First-principles data

LC-ωPBE-D3(BJ)/SMD//B3LYP-D4 with no outer waters and a literature proton hydration energy run on formation of neutral [Mn(C6H4O2)(H2O)4] and H⁺ from the [Mn(C6H5O2)(H2O)4]⁺ cation in water, ligand, in any protonation state: catecholate (remark: the same calculation in ωB97M-V/SMD missed its lab check; the method's mean absolute error on like measurements is 4.1 log units) finished: negative base-10 logarithm of the acid dissociation constant at 25 °C = 10.5